formula  theory  remark  adatom hop rate per path along the easy diffusion direction at 25 °C [s⁻¹]  adatom hop rate per path along the easy diffusion direction at 100 °C [s⁻¹]  adatom hop rate per path along the easy diffusion direction at 250 °C [s⁻¹]  adatom hop rate per path along the easy diffusion direction at 400 °C [s⁻¹]
single Mo adatom on Cu(111) covered by one pseudomorphic Ru layer  transition-state theory on PBEsol  not checked against measurements; a lower route may have been missed; the adatom is partly embedded, or the surface buckles under it; the added element's arrangement is assumed; the prefactor is assumed, and may be tenfold off  220  35000  1.2e+07  3.3e+08
single Mo adatom on the Ta(110) surface alloy with 25 at.% In in the outermost layer  transition-state theory on RPBE with r2SCAN+rVV10's prefactor  not checked against measurements; the added element's arrangement is assumed  2.1e-14  4.6e-09  0.0057  14
Cu adatom on pseudomorphic 2 ML Ta/W(110)  transition-state theory on r2SCAN+rVV10  not checked against measurements; the added element's arrangement is assumed  9.3e+06  1e+08  1.5e+09  6.8e+09
one Sb adatom on pristine θ-TaN(0001) with Ta termination  transition-state theory on r2SCAN+rVV10 with rev-vdW-DF2's prefactor  this method missed its lab check on barriers; the slab's magnetism may be an artefact  25000  1e+06  6.6e+07  6.7e+08
N/Mo(110) (single adatom)  transition-state theory on r2SCAN+rVV10  this method missed its lab check on barriers  0.22  110  140000  7e+06
adsorbed Ru monomer on compressively strained Co(0001) (1.5%, biaxial)  transition-state theory on r2SCAN+rVV10 with RPBE's prefactor  not checked against measurements; only a scale, as the barrier is under 3 kT  2.4e+11  3.6e+11  5.9e+11  7.7e+11
adsorbed Cu monomer on the clean (0001) surface of beta-Si3N4  transition-state theory on HSE06//r2SCAN+rVV10 with r2SCAN+rVV10's prefactor  the same calculation in r2SCAN+rVV10 missed its lab check on barriers; the surface is metastable, as it has a lower form  980  79000  1.2e+07  1.9e+08
lone Ir atom adsorbed on Rh(111) with both in-plane lattice constants expanded by 1.5%  transition-state theory on r2SCAN+rVV10 with PBEsol's prefactor  not checked against measurements; functionals disagree on its spin; the slab's magnetism may be an artefact  3.7e+08  2.2e+09  1.7e+10  5.2e+10